At the r²SCAN level, Ni2Te2Ti (space group Pmma, #51) shows a formation enthalpy of -0.49 eV per atom.

At the r²SCAN level, Ag3Ge4P6Pb (space group Fmm2, #42) shows a formation enthalpy of -0.05 eV per atom.